{"formula": "tetragonal ordered Zr₀.₅Ti₀.₅SnSe", "sg": "#99", "xc": "PBEsol+DMFT", "largest lasting moment of a d shell in the paramagnet [μB]": 0.310, "largest instantaneous moment of a d shell [μB]": 1.628, "mass enhancement of the quasiparticles": 1.220}
{"formula": "SrMgO4", "sg": "C2", "case": "+1.5% biaxial strain in the (100) plane", "xc": "AM05", "theoretical smallest direct gap [eV]": 3.269}
{"formula": "PbTe", "sg": "Cmcm", "xc": "PBE0", "theoretical band gap [eV]": 0.97, "expt.": "PbTe (phase not stated): band gap 0.31 eV (300 K, at L point)"}
{"formula": "rhombohedral ordered Mg₁.₅Zn₀.₅VO₄", "sg": "#166", "case": "-1.2% [0001] uniaxial strain", "xc": "r²SCAN", "theoretical band gap [eV]": 0.00}
{"formula": "monoclinic HfSTe₅Zr₂", "sg": "#8", "case": "+1% (001) biaxial strain", "xc": "rev-vdW-DF2", "volume [Å³ per atom]": 29.4}
{"formula": "orthorhombic ordered Rb₂K₄Sb₀.₅As₀.₅Bi", "sg": "#44", "xc": "HSE", "theoretical smallest direct gap [eV]": 0.490}
{"formula": "BeHgZn2Se4", "sg": "R3m", "xc": "PET-OMAD-S (machine-learned potential)", "bulk modulus [GPa]": 60}
{"formula": "tetragonal CdPbSn₂Te₄", "sg": "#139", "xc": "AM05", "theoretical band gap [eV]": 0.00}
{"formula": "tetragonal Hf₂MnPt₉", "sg": "#123", "case": "FM", "xc": "AM05", "net moment [μB per atom]": 0.37}
{"formula": "triclinic S₃Sr₂", "sg": "#2", "xc": "r²SCAN", "volume [Å³ per atom]": 26.3}
{"formula": "NbMoTe4", "sg": "Amm2", "case": "+1.6% uniaxial strain along [100], other dimensions held", "xc": "vdW-DF-C09", "density of states within about 0.2 eV of the Fermi level [states/eV per atom]": 0.593}
{"formula": "rhombohedral ordered ZnS₀.₅Se₀.₅", "sg": "#160", "case": "at p = 1.5 GPa", "xc": "r²SCAN", "change in volume [%]": -1.975}
{"formula": "monoclinic C₁₀H₈I₂N₂Pt", "sg": "#15", "case": "at p = 4 GPa", "xc": "r²SCAN+D3(BJ)", "remark": "without LO-TO splitting", "top optical phonon [cm⁻¹]": 3223}
{"formula": "monoclinic F₃Rn", "sg": "#14", "case": "using the XeF₃ cell parameters", "xc": "HSE06+D3", "mean distance to the nearest neighbour [Å]": 2.036, "mean distance from the Rn site to its first shell of neighbours [Å]": 2.034}
{"formula": "cubic CoLa₃O", "sg": "#221", "xc": "GGA-PBEsol", "net moment [μB per atom]": 0.29}
{"formula": "cubic Cl₆Fr₂KSc", "sg": "#225", "xc": "GGA-PBEsol", "energy of formation [eV per atom]": -2.12}